DFT results

RbLiBeF4 (space group P31c) / HSE06 / theoretical energy band gap: 9.16 eV